Within r2SCAN, the point defect Ca_Mg in tetragonal MgHf2Zr (P4mm) (1 of 9 replaced) (remark: doubtful: the reference from which the result counts may be unsound) is found to have a relative change in mean atomic volume of 1.771 %. Within r2SCAN, Bi substituting for Se (site 2 of 3) in Ba2Se3S (P1) (1 in 18) (remark: doubtful: the cells may differ in a second way, such as a distortion that only some of them made, so their differences needn't come from the stated change) is found to have a relative change in mean atomic volume of 0.765 %. Within r2SCAN, Si substituting for Ga in Mg3GaSn4 (Pmmm) (1 in 4) is found to have a relative change in mean atomic volume of -0.561 %.